Computed values

Calculations on Cs2GeO2Se (P21/c) with r²SCAN+rVV10 yield a magnetization M of 0.00 μB/atom.

With r²SCAN, we obtain for Fe7PtSe16 (R-3) a theoretical bandgap of 0.00 eV.

With r²SCAN+rVV10, we obtain for the (130) surface of orthorhombic Al₂Te₂Se (Imm2, orthorhombic) an E_surf of 0.43 J/m^2.

Calculations on orthorhombic NbSi (niobium silicide) (Cmcm, orthorhombic) with r²SCAN+rVV10 yield a modulus of rigidity (G) of 109 GPa and an E-modulus of 277 GPa.

With r²SCAN+U, we obtain for orthorhombic In₂V₂O₇ (indium vanadium oxide) (Pnma, orthorhombic) an atomic volume of 10.9 A^3/atom.

Calculations on orthorhombic Ti₃Ta₂B₆ (titanium tantalum boride) (Cmmm, orthorhombic) with r²SCAN yield a magnetization M of 0.00 μB/atom.

Calculations on the (101) surface of orthorhombic ZrIrSi (zirconium iridium silicide) (Pnma, orthorhombic) with r²SCAN yield an E_vac − E_F of 3.67 eV.

With r²SCAN, we obtain for trigonal SrCu₂GeS₄ (P3₂21, trigonal) (remark: another defect is cheaper) a formation energy of the most stable exchange antisite pair of 2.27 eV.